Calculated properties

With r2SCAN+rVV10, we obtain for a C atom (bonded to 3 H and C) of intact adsorbed EtOH on (0001) face of alpha-phase Al2O3, hydroxylated to 5.1 terminally bound and 5.1 bridge-bonded OH per nm² (adsorbed at a surface density of 0.73 × 10¹⁴ per cm²) (remark: a bond of the surface opens) a bond distance R(C–H) of 1.09 Å, a C-C bond distance of 1.51 Å and a vertical position with respect to the top non-H surface atom prior to adsorption of 1.1 Å.